Simulation summary

Within PET-MAD-S 1.6 (machine-learned potential), Ca2C2At [C2/c] is found to have a shear modulus (VRH average) of 21.03 GPa, an isotropic Young's modulus in the Voigt–Reuss–Hill (VRH) scheme of 52.32 GPa, a Poisson's ratio ν$_H$ in the Hill approximation of 0.244, a polycrystalline longitudinal elastic wave velocity v$_l$ of 3.735 km/s, a v$_t$ (polycrystal) of 2.173 km/s and a Debye temperature from elastic constants of 250.8 K.
AlAuSeS [Cm] was studied in PBEsol+D3(BJ), where its ΔE$_{mix}$ vs. R-3m AuAlS$_2$ and R-3m AuAlSe$_2$ equals 0.666 meV atom⁻¹.